1. Zr4Sc2O8Se2S (space group P-3m1, #164): r²SCAN+rVV10 magnetic moment per atom 0.0 μB/atom
2. RuTeS (space group Pbca): r²SCAN+rVV10 magnetic moment per atom 0.0 μB/atom